{"compound": "cubic MgZrF₆", "method": "PBEsol, of the electrons alone", "refractive index": 1.427, "birefringence": 0.000}